## BaSrMg3O5 (Imm2)
DFT-r2SCAN results
ρ: 4.602 g/cm³
average nearest-neighbour interatomic distance: 2.153 Å
cell parameter a: 3.517 Å
cell length b: 4.150 Å
lattice constant c: 18.68 Å
mean nearest-neighbour (NN) distance of strontium for a coordination number of 8: 2.721 Å

## RuPtO4 (Cmmm), +2.4% biaxial strain in the (001) plane, other dimensions held
HISS results
remark: doubtful: the run may have ended in a false, metastable or unconverged electronic or spin state; without LO-TO splitting
ω_max(Γ): 768 cm^-1

## Ga5AlN5As (P3m1, no. 156)
DFT-PBEsol results
bulk modulus K: 147 GPa

## Na2SnGeCl6 (R3, no. 146), under uniaxial strain of -0.5% in the [1-100] direction
DFT-HSE06 results
calculated E_gap: 4.63 eV

## KLiCdTe2 (P3m1, no. 156)
DFT-PBEsol results
calculated minimum direct energy gap: 0.883 eV

## HfAg2Zn (Fm-3m, no. 225)
MACE-MPA-0 (machine-learned potential) results
remark: without LO-TO splitting
ω_max(Γ): 137 cm^-1

## NbRuAs (F-43m)
DFT-PBEsol results
remark: doubtful: the gap is so narrow that the bands may be inverted
mh* (harmonic average over directions): 0.610 m_0

## TaIn3 (I4/mmm, no. 139)
PET-OMat-S (machine-learned potential) results
remark: without LO-TO splitting
ω_max(Γ): 157 cm^-1

## NbAuAl (P6_3/mmc, no. 194)
DFT-r2SCAN results
density of states within about 0.2 eV of the Fermi energy: 0.612 states/eV per atom

## Zr3TiNb2N6 (C2/m, no. 12)
r²SCAN+D3(BJ) results
mean atomic volume: 11.1 A^3/atom

## beta-TaNO, -2% equibiaxial strain in (001)
vdW-DF2 results
strain energy per atom: 14.40 meV atom⁻¹
average in-plane stress (σxx + σyy)/2 (tensile > 0): -10.21 GPa

## LiYBr4 (C2/m, no. 12)
r²SCAN+D3(BJ) results
ΔEf: -2.19 eV/atom

## InGa2Sb3 (C2/m, no. 12)
BLYP results
remark: doubtful: it includes the strain energy of another functional's geometry
ΔEf: -0.11 eV/atom

## HfCu4Al (F-43m)
DFT (LDA) results
density of states within about 0.2 eV of the Fermi energy: 0.458 states/eV per atom

## Nb2Ga (P-62m)
DFT-r2SCAN results
ΔEf: -0.27 eV/atom

## CaLaPb6 (Fm-3m, no. 225)
DFT-r2SCAN results
remark: doubtful
alloy formation enthalpy from the Pm-3m parent compounds LaPb3 and CaPb3: 3.250 meV atom⁻¹